Simulation summary

According to rev-vdW-DF2, CH$_3$CH$_2$OH* → CH$_3$CH$_2$O* + H* on Mo(110) precovered with 5.3 I/nm² (1.12 nm² cell) (remark: the layer rearranges into a higher form than its reference, and a lower one may exist) has a O-H distance in the transition state (breaking bond) of 1.30 Å, a magnitude of the transition state's imaginary frequency (rigid slab) of 1357 cm-1, a net Bader charge on the adsorbate in the transition state of -0.44 e and a zero-point correction to the forward barrier of -0.19 eV.